Computed values

ωB97M-V//r2SCAN+rVV10 gives bis(cyclopentadienyl)dihydridomolybdenum adsorbed on a full inhibitor layer of acetic acid (bound by AcOH + OH* → C2H3O2* + H2O; 3.4 per nm²) on a-SiO₂ with a surface OH coverage of 4.1 per nm² (A = 1.45 nm² per cell) (remark: not checked against measurements; one patch of a glass that a learned potential made; the slab has a lower form) a molecular adsorption energy (negative if bound) of -0.83 eV.

optB88-vdW//r2SCAN+rVV10 predicts that octylphosphonic acid adsorbed on amorphous HfO2 with 6.7 OH per nm² (2.39 nm² cell) (remark: not checked against measurements; one patch of a glass that a learned potential made) has a molecular adsorption energy (negative if bound) of -2.37 eV.

optB88-vdW//r2SCAN+rVV10 predicts that bis(ethylcyclopentadienyl)ruthenium adsorbed on a full inhibitor layer of p-toluidine (bound by toluidine → C7H8N* + ½ H2; 4.0 per nm²) on clean copper (111) surface (A = 1.48 nm² per cell) (remark: not checked against measurements) has a molecular adsorption energy (negative if bound) of -0.82 eV.

rev-vdW-DF2//r2SCAN+rVV10 gives bis(ethylcyclopentadienyl)ruthenium adsorbed on W(110)-(2×1)-O (0.5 ML, threefold hollow sites) (A = 1.13 nm² per cell) (remark: not checked against measurements) a molecular adsorption energy (negative if bound) of -0.85 eV.

rev-vdW-DF2//r2SCAN+rVV10 gives MoCl5 adsorbed on a full inhibitor layer of 1-octanethiol (bound by OctSH → C8H17S* + ½ H2; 5.6 per nm²) on clean TiN(100) (A = 1.78 nm² per cell) (remark: not checked against measurements) a molecular adsorption energy (negative if bound) of -0.67 eV.

r2SCAN+rVV10 predicts that tris(acetylacetonato)ruthenium adsorbed on a full inhibitor layer of (dimethylamino)trimethylsilane (bound by SiMe3(NMe2) → SiC5H14N* + ½ H2; 1.9 per nm²) on clean ruthenium (0001) surface (A = 1.57 nm² per cell) (remark: not checked against measurements) has a molecular adsorption energy (negative if bound) of -0.91 eV.